Simulation summary

According to PBE, rhombohedral Mg<sub>2</sub>CdZn<sub>5</sub>Se<sub>8</sub> (R3m) (-3% equibiaxial strain in (0001)) has a hole effective mass m<sub>h</sub>* harmonically averaged over directions of 0.425 m_0, a strain energy of 15.26 meV per atom and a mean in-plane stress σ<sub>∥</sub> (positive = tensile) of -3.265 GPa.
At the r2SCAN+rVV10 level, Cd3MgZn2O6 (P31m) shows a formation energy from the elements of -1.6 eV atom⁻¹.
At the r2SCAN+rVV10 level, YPd2Si2 (I4/mmm) (on the lattice of YNi2Si2) shows a DOS within ~0.2 eV of E<sub>F</sub> of 0.406 states/eV per atom.
At the PBE level, HfTiO4 (P-421m) (-2.4% biaxial strain in the (110) plane, other dimensions held) shows a mean in-plane stress σ<sub>∥</sub> (positive = tensile) of -15.79 GPa.
At the r2SCAN+D3(BJ) level, rock-salt lithium chloride (Fm-3m) (-2% equibiaxial strain in (001)) shows a calculated band gap E<sub>g</sub> of 7.6 eV. In experiments on unstrained LiCl (NaCl structure, Fm-3m), the band gap is 9.5 eV (approximate value).
According to r2SCAN+rVV10, monoclinic Pb<sub>3</sub>SSe<sub>2</sub> (C2/m) (+3.6% equibiaxial strain in (001)) has an average volume per atom of 29 Å^3/atom.
At the PBE level, orthorhombic ZnAg<sub>3</sub> (Cmmm) (with the lattice vectors of AuAg<sub>3</sub>) (remark: doubtful) shows a DOS within ~0.2 eV of E<sub>F</sub> of 0.304 states/eV per atom and a ⟨v<sub>F</sub>⟩ of 9.860 10⁵ m/s.
At the PBEsol level, trigonal Cd<sub>4</sub>GeSiO<sub>8</sub> (P3m1) shows an average volume per atom of 14 Å^3/atom.
According to PBEsol, orthorhombic TiGeO<sub>4</sub> (Cmmm) has an average volume per atom of 10 Å^3/atom.
According to PET-OMat-S (machine-learned potential), half-Heusler MnPtSn (F-43m) has a formation energy from the elements of -0.4 eV atom⁻¹.
According to PBEsol, a 2D slab of SnSiS<sub>2</sub>Se<sub>2</sub> (in-plane ε<sub>xx</sub> = ε<sub>yy</sub> = +1.2%) has a mean NN distance of 2.440 angstrom, an out-of-plane distance between the outermost atoms of 2.917 angstrom, a minimum distance from Sn to its nearest neighbors of 2.576 angstrom and a maximum first-shell bond length around tin of 2.668 angstrom.
At the HSE06 level, trigonal CoI<sub>2</sub> (cobalt diiodide) (P-3m1) (remark: doubtful: the run may have ended in a false, metastable or unconverged electronic or spin state) shows a calculated band gap E<sub>g</sub> of 0.0 eV.
According to LDA, monoclinic WMoO<sub>6</sub> (P2<sub>1</sub>/m) (P21/m ordered phase, 33% dissimilar pairs) has a calculated band gap E<sub>g</sub> of 1.2 eV.
According to rev-vdW-DF2, monoclinic PdNb<sub>2</sub>S<sub>6</sub> (C2/m) has a crystallographic density D<sub>x</sub> of 4.675 g/cm3, a mean NN distance of 2.410 angstrom, a cell length a of 11.81 angstrom, a unit-cell parameter b of 3.255 angstrom, a cell length c of 9.937 angstrom and a lattice parameter β (conventional cell) of 115.7 °.
At the PBE level, orthorhombic W<sub>2</sub>Co<sub>2</sub>CuAl<sub>3</sub> (Pmmm) (+1.5% equibiaxial strain in (100)) shows an average volume per atom of 14 Å^3/atom.
According to r²SCAN, hexagonal ScAuGe (P6<sub>3</sub>mc) (+2% equibiaxial strain in (11-20)) (remark: doubtful: the average over energy may be far from the value at the Fermi level itself, and can even change the other way) has a DOS within ~0.2 eV of E<sub>F</sub> of 0.344 states/eV per atom.